Calculated properties

- V2AlC in P63/mmc, Fe migration by the interstitial mechanism: PBEsol on r²SCAN geometries (remark: not checked against measurements) activation energy for migration within the (001) plane 0.27 eV, upper bound on the 3D migration barrier 4.35 eV, transition-state solution energy of Fe, highest saddle, vs. elemental bulk Fe 3.18 eV
- reaction HBr* → Br* + H* on Al/Sc-terminated Al3Sc(111) precovered with 8.6 Br per nm², in-plane cell area 1.16 nm²: r²SCAN+rVV10//rev-vdW-DF2 (remark: the same calculation in rev-vdW-DF2 missed its lab check on clean surfaces' barriers; the barrier may be too low, as DFT didn't follow the whole path) reaction barrier measured from the adsorbed reactant 0.68 eV, reverse activation barrier from the separately adsorbed products 1.44 eV, TS energy vs. gas-phase reactant 0.45 eV
- Bi3SbTe6 in R-3m, Pt in an interstitial position (Pt(i)), ordered alloy: DD-RSH-CAM (remark: this charge state isn't settled) shortest Pt–Te separation, defect charge +1 2.79 Å, shortest Pt–Sb separation, defect charge 0 2.56 Å
- BH3(a) → BH2(a) + H(a) on Ru(0001) precovered with 1.3 hexafluoroacetylacetonato ligands/nm², 1.59 nm² cell, hfac: hexafluoroacetylacetonate: r²SCAN+rVV10//rev-vdW-DF2 (remark: not checked against measurements) ΔrE for separately adsorbed species 0.07 eV
- hydroxylated (101) face of α-cristobalite SiO2 with 4.9 OH nm⁻² present as single silanols, band of the O-H stretch of weakly hydrogen-bonded OH bonded to Si (the lower in wavenumber of 2 such; one mode per cell) at the reacting site before the step O-Hf(C5H5)2Cl* + H2O → O-Hf(C5H5)2(OH)* + HCl (earlier: HfCp2Cl2 binds at O-H and loses Cl as HCl), in-plane cell area of 1.6 nm²: DFT-PBEsol (remark: such values missed their lab check in r2SCAN+rVV10) harm. freq. 3501 cm-1
- elemental silicon, Ti in an interstitial position (Ti(i)), charge 0, spin 1, about C3v symmetry, nucleus: Ti with 10 Si at 2.43 to 2.78 Å, part of the defect and with the most spin: PBEsol on HSE06 geometries (remark: transition-metal guests' couplings missed their lab check; the ground state is unsure; the orbital term is left out, and may be large) ⁴⁷Ti anisotropic hyperfine coupling b (A∥ = a + 2b) 1.75 MHz
- tantalum disilicide in P6222, Ir(i) diffusion: DFT-r2SCAN magnetic moment of Ir at the transition state 0 Bohr magnetons, V_rel (saddle point) 21.6 Å³, closest Ir-Si contact in the saddle-point configuration 2.21 Å, closest Ir-Ta contact in the saddle-point configuration 2.61 Å
- gaseous Si(CF3)2, name: bis(trifluoromethyl)silicon: G0W0@ωB97X-D3(BJ)//ωB97X-D3(BJ) (remark: not checked against measurements) IE of occupied level 10, numbered from the top with degenerate levels merged 20.3 eV, IE of occupied level 11, numbered from the top with degenerate levels merged 21.0 eV, IE of occupied level 12, numbered from the top with degenerate levels merged 23.6 eV, IE of occupied level 13, numbered from the top with degenerate levels merged 23.8 eV, IE of occupied level 14, numbered from the top with degenerate levels merged 38.2 eV, IE of occupied level 15, numbered from the top with degenerate levels merged 40.8 eV
- reactant complex of the gas-phase ligand exchange Pt(MeCp)(CH3)3 + Al(C2H5)3 → Pt(C2H5)(MeCp)(CH3)2 + Al(C2H5)2(CH3), 2S+1 = 1: ωB97M-V//ωB97X-D3(BJ) (remark: not checked against measurements) relative enthalpy at 298 K (vs. separated reactants) -21.2 kJ/mol
- isolated Ta adatom on Ti(0001) under 3% biaxial tensile strain: DFT-PBEsol (remark: functionals disagree on its spin) shortest interatomic distance to Ti at the equilibrium adsorption site (lowest in energy) 2.36 Å, zad − z_top(clean) at the lowest-energy site 1.66 Å, absolute Hirshfeld spin moment of the adatom at its most stable site 0.22 Bohr magnetons
- gallium(III) antimonide, Nb atom occupying a Ga lattice site (Nb(Ga)): DFT-HSE06 single stable charge state of the dopant 0.00 e
- Si vacancy (V_Si) near the interface of SiO2 with the polar basal faces of 4H-SiC, 0.7 Å deep in 4H-SiC, interface 1, Si-face (0001) 4H-SiC/SiO2: TASK (remark: one site in one model; one charge is only metastable; the same calculation in HSE06 missed its lab check) ε(-3/-4) − E_VBM, 4H-SiC 3.09 eV
- Janus MoSSe homobilayer with atomic sequence Se-Mo-S-S-Mo-Se and stacking sequence AbA BcB from bottom to top, strain: -4% biaxial, stacking order: bottom → top, anions: uppercase: HSE06 on r²SCAN+rVV10 geometries (remark: not checked against measurements) energy of the valence band top at the Gamma point measured from the vacuum level above -5.403 eV, proportion of the valence-band-edge state localised in layer 1 from the bottom 48 %, proportion of the valence-band-edge state localised in layer 2 from the bottom 52 %, conduction band edge Ec at 0.53 of the Γ–K distance from the zone center, relative to the vacuum level on the upper side -3.595 eV, projected weight of the lowest-energy conduction band state on layer 1 from the bottom 58 %, projected weight of the lowest-energy conduction band state on layer 2 from the bottom 42 %
- the reaction Rh(acac)3* → Rh(CH3C(O)CHC(CH2)O)(acac)2* + H* on Rh(211) precovered with 5.6 NH per nm², 1.78 nm² cell, acac: acetylacetonate: optB88-vdW//rev-vdW-DF2 (remark: the same calculation in rev-vdW-DF2 missed its lab check on clean surfaces' barriers; any barrier to entering the layer is left out) TS energy vs. gas-phase reactant -0.95 eV
- hydroxylated monoclinic ZrO2(-111) (bridging OH density 4.5 nm⁻²), band of the symmetric Hf-O stretch of O bonded to Hf and Zr (mixed with the Zr-O stretch of O bonded to Hf and Zr; antisymmetric Zr-O stretch of O bonded to Hf and three Zr; one mode per cell) at the reacting site after the step O-H* + O-HfCl3* → (O)2HfCl2* + HCl (earlier: HfCl4 binds at O-H and loses Cl as HCl), in-plane cell area of 1.3 nm²: rev-vdW-DF2 (remark: the product may have lower forms) average interatomic distance in the bonds that stretch 1.998 Å
- interstitial O in a non-crystalline In-Ga-Zn mixed oxide (In:Ga:Zn = 2:1:3 by moles of metal), averaged over sites: DFT-r2SCAN (remark: a learned potential made the glass; not checked against measurements; it may sooner change its charge at some sites; a lower hop is often missed; the sites that gave a value needn't be typical) lowest single-hop barrier (charge -2, the spare oxide ion moves on) 0.95 eV
- carbon in Fd-3m, H-Si pair (H(i)–Si(C)), total magnetic moment 1 μB for q = 0 and 0 μB for q = -1, metastable configuration at q = 0: HISS (remark: the pair isn't bound at some charges; such barriers missed their lab check, and real ones can be far lower) ΔEb for e⁻ capture (Marcus), initial charge state 0 1.84 eV
- atomic H adsorbed on Al/Ni-terminated NiAl(110) precovered with 2.4 dmap per nm², 1.64 nm² cell, dmap: 1-dimethylamino-2-propoxide: rev-vdW-DF2 (remark: this method missed its lab check on clean surfaces; the layer rearranges into a lower form than its reference) reaction energy of formation from gaseous H2 -0.34 eV
- N vacancy near the interface of SiO2 on Si3N4 (model 2), site in the amorphous SiO2 film, 0.4 Å off interface 2, CN = 3 (Si): DFT-HSE06 (remark: one site in one model; includes a wider rearrangement of the stack; the defect moves or rebonds away from this site; this method missed its lab check) disproportionation energy U_eff for 2 D^q → D^(q+1) + D^(q−1), q = 0 -0.95 eV
- monoclinic hafnium dioxide, vacancy-Ca pair (V(O)–Ca(Hf)), O site, CN = 3 (Hf), d_avg = 2.08 Å, M = 1 μB (q = -1), 0 μB (q = -2), metastable at q = -2: DFT-HSE06 (remark: the host also self-traps holes; such energies were too low in their lab check) vertical emission energy for radiative hole capture at charge state -2 4.04 eV
- the aqueous reaction NH2OH + GeH(SiH3)3 → Ge(ONH2)(SiH3)3 + H2, undissociated molecules at 1 mol/L in pure water, no explicit solvent: LC-ωPBE-D3(BJ)/SMD//B3LYP-D4 (remark: checked against only a few measurements) ΔG_rxn at 25 °C 26.9 kJ/mol
- 8-formula-unit BaTiO3 perovskite supercell with 1 La substituted for Ba and 1 Al for Ti, one stress-free SQS supercell, R3m symmetry, apc ≤ bpc ≤ cpc: DFT (LDA) (remark: not checked against measurements; includes local shifts around the defects) mean polar off-centring of titanium along the a axis 0.033 Å, polar displacement parallel to b averaged over titanium sites 0.033 Å, average polar shift of Ti in the c direction 0.033 Å
- layer of atomically adsorbed I on θ-CuAl2(101) terminated by both Al and Cu, in-plane cell area 1.41 nm²: optB88-vdW//rev-vdW-DF2 (remark: not checked against measurements; the surface itself rearranges) integral formation energy per adsorbate at 5.7 nm⁻², referred to gaseous I2 -1.64 eV, integral formation energy per adsorbate at 7.1 nm⁻², referred to gaseous I2 -1.45 eV
- HfO2 on (001) germanium, added F atom (bonded to 1 Ge at 1.72 Å; 0.9 Å into the amorphous HfO2 from the interface) at a Ge dangling bond (backed by two Ge and one O) with added F (charge 0; 0.2 Å into the amorphous HfO2 from the interface) in a stack: DFT-HSE06 (remark: one small model of the interface) IAO partial charge on F in the ground state -0.49 e